Computed values

We ran r²SCAN+rVV10 on HoMnPS (space group P21/c) and found that its atomic volume is 19.3 Å3/atom. When La2NI3 (space group Cmme) is calculated with vdW-DF-cx, the atomic volume is 33.7 Å3/atom.